Simulation summary

At the r2SCAN level, NdPd2As2 (#139) shows an electrons per atom (filled shells, Nd 5d) of 2.1, a band centre from the Fermi level (filled shells, Nd 5d) of -2.87 eV, an electrons per atom (filled shells, Pd 4d) of 9.3, a band centre from the Fermi level (filled shells, Pd 4d) of -3.49 eV, an electrons per atom (filled shells, As 4s) of 1.6 and a band centre from the Fermi level (filled shells, As 4s) of -12.05 eV.

At the r2SCAN level, UYC$_2$ (R$\bar{3}$m) shows an electrons per atom (filled shells, Y 4d) of 1.7, an electrons per atom (filled shells, U 6d) of 2.7, an electrons per atom (filled shells, U 5f) of 2.5, a band centre from the Fermi level (filled shells, U 5f) of -1.00 eV, an electrons per atom (filled shells, C 2p) of 3.1 and a band centre from the Fermi level (filled shells, C 2p) of -1.74 eV.

At the r²SCAN+rVV10 level, SrTlPS$_4$ (Pnma) shows an electrons per atom (filled shells, Tl 6s) of 1.9, a band centre from the valence band top (filled shells, Tl 6s) of -3.70 eV, an electrons per atom (filled shells, Tl 6p) of 0.9, an electrons per atom (filled shells, P 3p) of 2.8, an electrons per atom (filled shells, S 3p) of 4.7 and a band centre from the valence band top (filled shells, S 3p) of -2.05 eV.

At the r2SCAN level, IrAgGa4 (Cmmm) shows an electrons per atom (filled shells, Ir 5d) of 8.1, a band centre from the Fermi level (filled shells, Ir 5d) of -3.35 eV, an electrons per atom (filled shells, Ag 4d) of 9.7, a band centre from the Fermi level (filled shells, Ag 4d) of -5.49 eV, an electrons per atom (filled shells, Ga 4s) of 1.1 and a band centre from the Fermi level (filled shells, Ga 4s) of -6.72 eV.

According to r²SCAN+rVV10, C4H9N4Sb (P-1) has an electrons per atom (filled shells, N 2p) of 3.4, a band centre from the valence band top (filled shells, N 2p) of -4.38 eV, an electrons per atom (filled shells, H 1s) of 0.6 and a band centre from the valence band top (filled shells, H 1s) of -4.48 eV.

At the r²SCAN+rVV10 level, Nb3SeI6Br (P3m1) shows an electrons per atom (filled shells, Nb 4d) of 4.1, a band centre from the valence band top (filled shells, Nb 4d) of -2.16 eV, an electrons per atom (filled shells, Se 4p) of 4.3, a band centre from the valence band top (filled shells, Se 4p) of -2.95 eV, an electrons per atom (filled shells, I 5p) of 5.1 and a band centre from the valence band top (filled shells, I 5p) of -2.92 eV.

At the r2SCAN level, Ag$_3$PdLa$_2$ (Pmm2) shows an electrons per atom (filled shells, Ag 4d) of 9.8 and a band centre from the Fermi level (filled shells, Ag 4d) of -5.10 eV.

At the r²SCAN+U level, BiCrO3 (Pnma) shows an electrons per atom (filled shells, O 2p) of 5.0 and a band centre from the valence band top (filled shells, O 2p) of -3.58 eV.